formula, space group, functional, result, observed
trigonal Ni2CoLi5Si4, "P-3m1, #164", DFT (PBEsol), formation energy -0.4 eV per atom, -
defect chalcopyrite zinc indium telluride, -, optB88-vdW, density ρ 5.55 g cm⁻³, density 5.83 g/cm³ (defect chalcopyrite)